Computed values

formula, symmetry, theory, result
NbMoO5, "I4mm, tetragonal", CHGNet 0.3.0 (machine-learned potential), lowest ω_opt(Γ) (< 0 if imaginary) -144.6 cm^-1
Sn2ZrTiO6, "P4mm, tetragonal", PBEsol, lowest ω_opt(Γ) (< 0 if imaginary) -66.65 cm^-1; average electronic part of the relative permittivity 6.988; directionally averaged long-wavelength refractive index 2.643